Compound & Space group & Method & Average Na Bader charge [e] & Average Np Bader charge [e] & Average W Bader charge [e] & Average O Bader charge [e] \\
\hline
sodium neptunium tungsten oxide NaNpW$_{2}$O$_{8}$ & I$\bar{4}$ & r²SCAN+U & 0.91 & 2.33 & 3.04 & -1.16 \\